the Ti₃Pd₅(100) surface [#123] (terminated by half a layer of Ti₂Pd₂ over TiPd₃) was studied in r²SCAN, where its displacement of surface titanium atoms away from the middle of the slab equals -0.36 Å and its displacement of surface palladium atoms away from the middle of the slab equals -0.15 Å.
Within r²SCAN, the Ruddlesden–Popper Sr₃Ti₂O₇(110) surface [#139] (terminated by half a layer of O over Sr₃Ti₂O₃) is found to have a displacement of surface oxygen atoms away from the middle of the slab of -0.30 Å.
the MnPt₄Zn₃(001) surface [#139] (terminated by half a layer of Zn over 2 Pt) was studied in r²SCAN, where its displacement of surface zinc atoms away from the middle of the slab equals -0.31 Å.
the Y₂Ir₃Al(101̄1) surface [#166] (terminated by half a layer of Ir over Y) was studied in r²SCAN, where its displacement of surface iridium atoms away from the middle of the slab equals -0.18 Å.
The (10-11) surface of Y5Sn3 [P63/mcm] (ending in Y over Sn) was studied in r²SCAN, where its displacement of surface yttrium atoms away from the middle of the slab equals -0.45 Å.
Within r²SCAN, the LaPdGa(101) surface [#62] (terminated by La over Pd, La and Ga) is found to have a displacement of surface lanthanum atoms away from the middle of the slab of -0.19 Å.
The (111) surface of NdBi [Fm-3m] (ending in half a plane of Nd over Bi) was studied in r2SCAN+rVV10, where its displacement of surface neodymium atoms away from the middle of the slab equals -0.47 Å.
The (010) surface of Ag2HgSnSe4 [Pmn21] (ending in 2 Se over 2 Ag) was studied in r2SCAN+rVV10, where its displacement of surface selenium atoms away from the middle of the slab equals 0.13 Å.